{"compound": "dried amorphous SiO2, with strained, exposed Si and 1.4 free OH per nm²", "system": "GeH4 adsorbed, 1.45 nm² cell", "method": "rev-vdW-DF2//r²SCAN+rVV10", "remark": "not checked against measurements; one patch of a glass that a learned potential made; the slab has a lower form", "adsorption energy for molecular (undissociated) adsorption, negative if favourable [eV]": -0.28}